{"compound": "In(101)/As2Te3(100) interface", "method": "r2SCAN+rVV10 with HSE06 band edges", "remark": "this method failed a lab check: a barrier's change between two metals on one substrate", "φBn [eV]": 0.09, "φBp [eV]": 0.58}
{"compound": "Co2FeSi(100)/monoclinic Al2O3(100) interface", "method": "r2SCAN+rVV10 with HSE06 band edges", "remark": "this method failed a lab check: a barrier's change between two metals on one substrate", "φBn [eV]": 1.94, "φBp [eV]": 4.70}
{"compound": "amorphous Al2Si2O7 on 4H-SiC", "method": "r2SCAN with hybrid band edges", "remark": "a learned potential made the glass; this method failed a lab check: barrier for electrons", "conduction-edge offset (barrier for electrons) [eV]": 1.873}
{"compound": "Si(111)/Pt7Cu interface", "method": "r2SCAN with HSE06 band edges", "remark": "this method failed its lab check", "φBn [eV]": 0.65, "φBp [eV]": 0.47}
{"compound": "InGaP2(001)/ScIn3 interface", "method": "r2SCAN with HSE06 band edges", "remark": "this method failed its lab check", "φBn [eV]": 0.64, "φBp [eV]": 1.10}
{"compound": "H interstitial at the NiSi(010)/Si(001) interface", "system": "1.69×10¹⁴ atoms/cm²", "method": "r²SCAN", "remark": "another sort of site lies lower; an idealized interface; this method failed its lab check", "electron injection barrier at the contact [eV]": 0.39, "p-type Schottky barrier height [eV]": 0.39}
{"compound": "Si(001)/Zr3Si2 interface, with interfacial N", "method": "r2SCAN with HSE06 band edges", "remark": "this method failed its lab check", "φBn [eV]": 0.19, "φBp [eV]": 0.93}
{"compound": "Ta2Ni(211)/tetragonal BaTiO3(210) interface", "method": "r2SCAN+rVV10 with HSE06 band edges", "remark": "this method failed a lab check: a barrier's change between two metals on one substrate", "φBn [eV]": 0.13, "φBp [eV]": 3.16}
{"compound": "Si(111)/BaSi interface, with interfacial Ge", "method": "r2SCAN with HSE06 band edges", "remark": "this method failed its lab check", "φBn [eV]": 0.57, "φBp [eV]": 0.55}
{"compound": "TmTl(110)/Dy2O3(110) interface", "method": "r2SCAN+rVV10 with HSE06 band edges", "remark": "this method failed a lab check: a barrier's change between two metals on one substrate; 4f levels left out", "φBn [eV]": 0.60, "φBp [eV]": 4.89}
{"compound": "PrMg(100)/SrO2(001) interface", "method": "r2SCAN+rVV10 with HSE06 band edges", "remark": "this method failed a lab check: a barrier's change between two metals on one substrate; 4f levels left out", "φBn [eV]": 2.61, "φBp [eV]": 2.10}
{"compound": "ScGe(001)/CaSnF6(01-12) interface", "method": "r2SCAN+rVV10 with HSE06 band edges", "remark": "this method failed a lab check: a barrier's change between two metals on one substrate", "φBn [eV]": 0.52, "φBp [eV]": 7.45}